Simulation summary

bare β-Ga2O3(010), surface Ga atom (bonded to 5 O; 1.7 Å below the adsorbate-free surface's top heavy atom) beside the adsorbed product of the step Hf(NMe2)4 → Hf(NMe2)3* + NMe2*, coverage 0.73 per nm² by r²SCAN+rVV10 (remark: the surface is metastable, as it has a lower form; the product may have lower forms) => shortest Ga–O bond 1.88 Å, distance from Ga to its farthest bonded O neighbor 1.99 Å
a-InGaZnO4 (6.9 OH/nm²), surface Ga atom (bonded to 4 O, and to O of the adsorbate; 2.2 Å below the adsorbate-free surface's top heavy atom) beside the adsorbed product of the step O-InCl2* + H2O → O-InCl(OH)* + HCl (earlier: InCl3 monomer binds at O-H and loses Cl as HCl), at a coverage of 0.86/nm² by r²SCAN+rVV10 (remark: one small patch, and a learned potential made the glass; the surface is metastable, as it has a lower form; the product may have lower forms) => shortest Ga–O bond 1.84 Å, distance from Ga to its farthest bonded O neighbor 2.02 Å, r(Ga_surf–O_ads) 2.04 Å